Computed values

1. orthorhombic Zn$_{2}$Mg$_{5}$Ca (#71): r²SCAN shear modulus 24.9 GPa, Young's modulus 61.8 GPa, Poisson ratio 0.24, density 2.72 g/cm³, hydrostatic bulk modulus 38.3 GPa, universal anisotropy index 2.7